[r²SCAN] BaCaMg2Ni (P4/mmm): site moments (Ba) = 0.17 μB, site moments (Ni) = 0.18 μB